Computed values

1. polar orthorhombic (Pca21) ZrO2 with Nd on 6.25% of the cation sites and compensating vacancies on 1.56% of the O sites, (111)-oriented film at -2% biaxial strain, single Zr30Nd2O63 special quasirandom structure: r²SCAN (remark: not checked against measurements) average high-frequency dielectric constant ε∞ 4.97
2. monoclinic ZrO2 (P21/c), Sb on Zr's site, net spin 0 μB at charge +1 and 1 μB at charge 0: HISS (remark: one charge is never the lowest (negative U); the carrier changes its orbital on the way; from an extrapolated curve; such barriers missed their lab check, and real ones can be far lower) classical barrier for electron capture at charge state +1 (configuration-coordinate diagram) 0.00 eV
3. gaseous Cr(CO)5(NCMe), name: (acetonitrile)pentacarbonylchromium: PBE0-D3(BJ)//ωB97X-D3(BJ) (remark: not checked against measurements) vertical photodetachment energy of the anion (loosely associated fragments) 2.88 eV
4. InP, (Mg_In + P_In) complex, charge +1, Cs symmetry, local vibrational mode: the 8th highest of 12 found about its light atoms, in a phonon gap: r²SCAN (remark: its lab check passed, but had no case like this; further local modes may be missing) ω_harm 209 1/cm, harmonic frequency with ²⁶Mg replacing ²⁴Mg at the defect's Mg site 207 1/cm
5. interstitial hydrogen in amorphous indium tungsten zinc oxide (In:W:Zn = 3:1:2), averaged over O sites with O–In coordination number 2: r²SCAN (remark: a learned potential made the glass; not checked against measurements) E − ⟨E⟩ over O sites at q = +1 0.15 eV
6. hydroxylated wurtzite ZnO(0001), with 5.6 bridging OH per nm², ordered monolayer of the aminosilane C10H17NSi (O-H* + R-SiMe2(NMe2) → O-SiMe2R* + HNMe2, R = phenyl), areal density 2.77 nm⁻², 2-molecule supercell: rev-vdW-DF2 (remark: the polar slab has an unscreened field; includes a rearrangement of the surface) average number of bonds between adsorbate and surface, Nb 1 per molecule, mean Si_ads–O_surf bond length 1.66 Å
7. polar o-phase (Pca21) Hf0.5Zr0.5O2 (111) layer between two grounded Ir (111) contacts, 6 cation planes thick, ordered alloy, fcc Ir strained to fit the film, abrupt single-domain model, polarization counted from cubic fluorite, with 1/2 O removed and 1/2 N added for each outermost cation at its top interface: LDA on r2SCAN+rVV10 geometries (remark: not checked against measurements) ΔΦBn (mean of top and bottom interfaces, up minus down polarization) -0.19 eV, [E(P↑) − E(P↓)]/A 0.03 J m-2
8. the reaction Al(CH3CH(CH2)CH3)2(acac)* → Al(CH3CH(CH2)CH3)2* + acac* on Al/Cu-terminated θ-CuAl2(101), acac: acetylacetonate: rev-vdW-DF2 length of the breaking Al-O bond in the transition state 2.48 Å, magnitude of the TS imaginary frequency with the slab atoms held fixed 79 1/cm, q_ads(TS), net Bader charge -0.54 e